DFT results

## missing oxygen atom in amorphous In-Ga oxide with an In-to-Ga atomic ratio of 1:5, site average
HISS results
remark: a learned potential made the glass; not checked against measurements
E_CBM - E(+2/0): 0.55 eV
(+2/0) charge transition level below the conduction band minimum, after any downhill hop in each charge state: 0.26 eV
ε(+2/0) below the CBM, with both charge states at the same site: 0.67 eV

## neutral Li atom interacting with a neutral Br atom in vacuum, most stable electronic state found, plus sign indicates excess positive charge on the Br side
scalar-relativistic r²SCAN results
dipole moment at a separation of 1.4 Å: -4.54 D
dipole moment at a separation of 1.5 Å: -4.78 D
dipole moment at a separation of 1.6 Å: -5.07 D
dipole moment at a separation of 1.8 Å: -5.72 D

## shorted FeCAP made of (001)-oriented Pca21 Hf₀.₅Zr₀.₅O₂ and Mo(110) electrodes, t = 8 cation layers, ordered alloy, bcc Mo strained to film, monodomain, abrupt interfaces, P = 0 for cubic fluorite, +1/2 O per outermost cation at top interface, P down (away from top)
r²SCAN+rVV10 results
remark: not checked against measurements; includes any change in the interface's reconstruction
energy relative to the stoichiometric interface (O₂ reference at 0 K, uncorrected): -4.28 eV per O added

## lone Ru adatom on the Pt-alloyed W(110) surface, with Pt in 25% of top-layer sites
r²SCAN+rVV10 results
remark: this method missed its lab check on metal adatoms; the added element's arrangement is assumed
adatom adsorption energy, E_ads = E(slab+atom) − E(slab) − E(atom): -6.413 eV

## an isolated pair of neutral F and La atoms, lowest electronic state found, head-on collision, by centre-of-mass energy
scalar-relativistic PBE0 results
remark: not checked against measurements
r_min(E = 1000 eV): 0.4912 Å

## MoOCl4 adsorbed on Mo(110) precovered with 10.7 O per nm², 1.12 nm² cell
RPBE//rev-vdW-DF2 results
remark: the same calculation in rev-vdW-DF2 missed its lab check on clean surfaces; the layer rearranges into a higher form than its reference, and a lower one may exist; a pose with a barely broken bond is lower; an adsorbed state may be short-lived; it may split as it lands; the layer has a lower arrangement that the search missed
adsorption energy (negative values indicate binding): -0.52 eV
E_ads − E_ads(clean surface), positive if weaker: 3.36 eV

## missing O atom with 2 H atoms added, near the boundary of amorphous Al₂O₃ on amorphous SiO₂, z = 1.2 Å into amorphous Al₂O₃, with z = 0 at interface 1
HISS results
remark: one site in one model; a metastable level in HSE06; the defect moves or rebonds away from this site; a nearby site is lower; a lower state of another sort isn't counted; the same calculation in HSE06 missed its lab check
(+1/0) charge transition level above the VBM of amorphous Al₂O₃: 2.11 eV

## 3C-SiC, Ga-on-C substitution
r2SCAN results
nearest-neighbor Ga-Si distance (charge state 0): 2.15 Å
gallium displacement from the lattice site in the 0 charge state: 0.06 Å
nearest-neighbor Ga-Si distance (charge state -1): 2.14 Å
gallium displacement from the lattice site in the -1 charge state: 0.00 Å

## Li atom dissolved interstitially in amorphous SiOCN with 11% H content, in the 0 charge state, mean over the most stable site of each cell
r2SCAN results
remark: this method missed its lab check; the glass is a bond-switching model; charge or spin leaves the guest in some cells
nearest-neighbor distance of Li: 1.88 Å

## Ru(0001) surface with a 1/4 ML p(2×2) oxygen adlayer in hcp hollow sites, surface Ru atom (bonded to H and 9 Ru, and to Al of the adsorbate; 1.2 Å below the adsorbate-free surface's top heavy atom; one of 2 alike) beside reacted AlH3(NMe3) (split into C3H11AlN (on O and Ru) and H (on Ru)), coverage = 0.99/nm2
r²SCAN+rVV10 results
remark: other products may be lower
length of the Ru–H bond: 1.69 Å
minimum bond distance r_min(Ru–Ru): 2.58 Å
d_max(Ru–Ru): 2.76 Å
bond length between surface Ru and adsorbate Al: 2.53 Å

## vacancy of O at the head-to-tail 90° domain wall on (011) in polar orthorhombic (Pca21) HfO2, a twin that exchanges b and c, by the operation (a,c,b), charge 0, defect at (0.25, 0.75, 0.75) of the non-polar parent's cell, 3-fold O site, one defect per 74 Å² of wall
r²SCAN+rVV10 results
remark: not checked against measurements
magnitude of the energy change of the defect from one domain to the other: 0.001 eV

## diamond cubic Si (Fd-3m), vacancy of Si, net spin 1 μB at charge +1 and 0 μB at charge 0
DD-r²SCAN results
remark: the spin is unsure; a lower electronic state was found; may be wrong, to judge by measurements; from an extrapolated curve; such values missed their lab check
Franck–Condon relaxation energy in charge state +1 after a vertical transition from charge state 0: 0.34 eV
HR factor, q = +1, starting at the q = 0 geometry: 23

## rutile-type TiO₂ with 2 La and 1 W substituted on the Ti sublattice per 8-formula-unit cell, lowest-energy configuration in the search, zero-stress geometry, symmetry P1, a ≤ b along the parent rutile axes
r²SCAN+rVV10 results
remark: this method missed its lab check; the rutile cell is partly reconstructed; undoped rutile TiO2 comes out much too soft
frequency of the a-polarised soft phonon: 156 1/cm
soft-mode frequency along the b axis: 149 1/cm
frequency of the c-polarised soft phonon: 395 1/cm
soft-mode fraction of the ionic dielectric tensor component ε_ion,aa: 0.31
soft-mode fraction of the ionic dielectric constant along b: 0.17
proportion of the ionic dielectric response along c arising from the soft phonon: 0.06

## gaseous AlH2(NiPr2), name: (diisopropylamido)dihydridoaluminium
PBE0-D3(BJ)//ωB97X-D3(BJ) results
remark: not checked against measurements
adiabatic ionization energy (AIE): 7.41 eV

## ZnTe (F-43m), interstitial Si
DD-RSH-CAM results
remark: a lower state may be missing; spin-orbit coupling matters here, and is left out; this method missed its lab check
E(+2/0) - E_VBM: 1.42 eV
E_CBM - E(+2/0): 1.39 eV

## Hf₂Si₂O₅N₂ with an amorphous structure, reaction Si-O + H2O → Si-OH + H-O of one molecule with one Si-O bond, cleaving one typical 1.7 Å bond, attacked Si center with 3 O and 1 N ligands, leaving O linked to 2 Si and 1 Hf, angles to the bond at the leaving atom 121° and 127°
r²SCAN on r²SCAN+rVV10 geometries results
remark: barely checked against measurements; a learned potential made the glass; other bonds change too; probably about 0.2 eV too low, to judge by coupled cluster on molecules; the search is unsure in glasses with a metal; includes the molecule's move from another atom, where it may react more easily
ΔE‡ relative to the molecule's lowest minimum beside the bond: 2.03 eV

## W substituting for Al at the Σ5 (310)[001] symmetric tilt grain boundary in CsCl-type RhAl, one solute atom per 0.84 nm²
r2SCAN results
remark: not checked against measurements
segregation energy at the most stable site, relative to a substitutional site in bulk RhAl (negative = favorable segregation): -1.47 eV

## methylated amorphous SiO2 (a model of SiOCH), with 2.8 Si-CH3 and 1.4 OH per nm², carrying the product of C-H* + RuO4 → C-(RuO4·H)*, reaction RuO2(OH)(μ-O)* + H2 → RuHO(OH)2(μ-O)*, 1.45 nm² cell, gas at 10 Pa
transition-state theory on HSE06-D3(BJ)//r²SCAN+rVV10 results
remark: not checked against measurements; one patch of a glass that a learned potential made; the slab may have a lower form
activation energy of the reaction from the adsorbed state, from the local Arrhenius slope at 250 °C: 1.21 eV
log10 of the rate constant from the adsorbed state in s⁻¹ at 250 °C: -1.0
log10(k_rev/s⁻¹) at 250 °C: -6.5
log₁₀ of the forward reaction rate per surface site (s⁻¹) at 250 °C, back reaction ignored: -9.0

## β-Si3N4(0001) with 6.0 NH2 and 6.0 NH per nm², after replacing 0.7 NH2 per nm² by F, 1.50 nm² cell
r²SCAN+rVV10 results
vacuum-level shift ΔE_vac from the unmodified surface, with the slab-interior potential as reference: 0.18 eV

## gaseous BMe2(SiCl3), name: dimethyl(trichlorosilyl)borane
B2GP-PLYP-D3(BJ)//ωB97X-D3(BJ) results
remark: not checked against measurements
vertical ionization potential: 10.01 eV
adiabatic ionization energy (AIE): 9.09 eV
electron affinity (vertical): 0.32 eV
adiabatic electron affinity EA_ad: 0.97 eV
VDE of the anion: 1.50 eV

## amorphous Al₂O₃ surface with an OH density of 7.2 nm⁻², reaction WF6 → WF5* + F* at a full inhibitor layer of bis(dimethylamino)dimethylsilane (bound by SiMe2(NMe2)2 + H* → SiC4H12N* + C2H7N; 1.8 per nm²), surface cell area 1.11 nm², p = 10 Pa
transition-state theory on rev-vdW-DF2//r²SCAN+rVV10 results
remark: not checked against measurements; a product has no bond to the surface, and might desorb; a surface atom is drawn up, over an unknown barrier; from a constrained structure, not a true saddle; one patch of a glass that a learned potential made; other bonds change too; the slab has a lower form; the top may be a constrained point on the way into the layer; with estimated vibrations
log10(k_rev/s⁻¹) at 400 °C: -1.7

## amorphous In-Ga oxide (In:Ga = 2:1), O atom (bonded to 3 In; 2.57 Å from the defect) at interstitial H (charge -1; as a hydroxyl; nearest metals Ga at 2.4 Å, In at 2.5 Å, Ga at 2.6 Å, In at 2.6 Å and In at 2.7 Å)
HSE06 on r²SCAN geometries results
remark: such values missed their lab check; a learned potential made the glass; metals trap two of the electrons, and in HSE06 such forms are almost never as stable as charge +1
¹⁷O quadrupole coupling constant (C_Q): 4.77 MHz

## wurtzite InN (No. 186), directionally averaged
HSE06 (partly with r²SCAN force constants) + Boltzmann transport (3- and 4-phonon and isotope scattering) results
remark: only informally compared with measurements
kL (T = 300 K, boundary scattering length 20 nm): 13.4 W/mK
kL (T = 300 K, boundary scattering length 100 nm): 37.7 W/mK
kL (T = 300 K, boundary scattering length 1000 nm): 88.3 W/mK

## bond-breaking step that turns adsorbed AlClI₃ into adsorbed AlI₃ plus chlorine adatom on Al/Co-terminated CoAl(110)
optB88-vdW//rev-vdW-DF2 results
remark: the same calculation in rev-vdW-DF2 missed its lab check; a lower path, on which other bonds change too, may exist; the saddle is mainly another motion than the bond's breaking
barrier height from the adsorbed reactant to the transition state: 0.58 eV

## glassy InGaZnO₄, O atom (neighbours Ga at 1.89 Å (which has 4 O), Zn at 2.04 Å (4 O), In at 2.19 Å (5 O), In at 2.36 Å (6 O)), defect-free quenched configuration #1, spectral broadening 1 eV, measured ZnO peak used as the energy calibration standard
r²SCAN with half a core hole results
remark: such values missed their lab check; a learned potential made the glass
leading-edge position of the O K-edge XAS at σ_abs = 0.25 Mb: 531.99 eV
normalized first moment of the O K-edge XAS spectrum over 528–548 eV: 538.57 eV
energy of the 1st of 4 peaks in the oxygen K-edge X-ray absorption spectrum: 534.0 eV
photon energy of O K-edge absorption peak 2 of 4: 536.4 eV
energy position of peak 3 of 4 in the O K-edge absorption spectrum: 538.6 eV
energy of the 4th of 4 peaks in the oxygen K-edge X-ray absorption spectrum: 544.4 eV

## bare NiSi(010), in the setting Pnma, whose b is the shortest axis, surface Si atom (bonded to 4 Ni and Si, and to C of the adsorbate; 0.2 Å above the adsorbate-free surface's top heavy atom; one of 2 alike) beside reacted GaEt3 (split into C2H5Ga (on Ni) and 2 × C2H5 (on Si)), coverage 0.89 per nm²
r²SCAN+rVV10 results
remark: the thin slab distorts; the surface is metastable, as it has a lower form; other products may be lower
smallest bonded Si–Ni distance: 2.27 Å
longest Si-Ni bond distance: 2.47 Å
bond distance R(Si–Si): 2.47 Å
bond length between surface Si and adsorbate C: 1.91 Å

## gas-phase reaction ScCl2(NHtBu) → ScCl2 + NHtBu
a collision-limit estimate on ωB97M(2)//PBE0-D3(BJ) results
remark: not checked against measurements
log10(k∞,max/s⁻¹) at 200 °C: -25.4
log10(k∞,max/s⁻¹) at 300 °C: -17.5
log10(k∞,max/s⁻¹) at 400 °C: -12.0

## the reaction cyclo[C(CH2CH3)(SiI)CHCHCHCH]* → cyclo[C(CH2CH3)(Si)CHCHCHCH]* + I* on Ru/Si-terminated CsCl-type RuSi(110)
r²SCAN+rVV10//rev-vdW-DF2 results
remark: not checked against measurements
ΔE of reaction with adsorbates at infinite separation: -0.10 eV

## dissociative electron attachment to gas-phase SnBrI yielding Br⁻ and SnI
ωB97M-V//ωB97X-D3(BJ) results
remark: not checked against measurements
thermochemical reaction threshold ΔE(0 K): -0.05 eV

## the gas-phase ion-pair formation e⁻ + FeH2(CO)2 → FeH2(CO)⁻ + CO⁺ + e⁻
CCSD(T)//ωB97X-D3(BJ) results
remark: not checked against measurements; some of this molecule's thresholds have a large triples correction; spin-contaminated
thermochemical reaction threshold ΔE(0 K): 13.63 eV

## TiSi₂(131) surface step N(CH₃)₂(ad) → CH₃NCH₂(ad) + H(ad) (Strukturbericht C54, Si/Ti-terminated, cell edges a < b < c)
r²SCAN+rVV10//rev-vdW-DF2 results
remark: not checked against measurements
ΔE of reaction with adsorbates at infinite separation: -0.08 eV

## interstitial O₂ in a-In₂O₃, at a site beside a void where it rests at charge 0 as a triplet O2 molecule, with O bonded to In at 2.62 Å, In at 2.64 Å, and O bonded to no metal
DD-PBE0 results
remark: a learned potential made the glass; not checked against measurements, and a related check on crystals missed; one site in one model
E_CBM - E(0/-2): 0.49 eV
E_CBM - E(0/-1): 0.71 eV
E_CBM - E(-1/-2): 0.26 eV